NaGeB₃ [Pm] | DD-RSH-CAM with spin-orbit coupling | theoretical VBM–CBM gap: 2.72 eV
YNi₂ZnAl₆ [P6/mmm] | r2SCAN meta-GGA | theoretical VBM–CBM gap: 0.00 eV
PbS2O7 [C2/c] | r2SCANh | theoretical VBM–CBM gap: 5.99 eV
NiV₂N₂ [I4/mmm] | r2SCAN meta-GGA | theoretical VBM–CBM gap: 0.00 eV